## ordered WSe₀.₂₅Te₁.₇₅ (#6)
rev-vdW-DF2 results
average bond length from W to its 6 closest atoms: 2.714 angstrom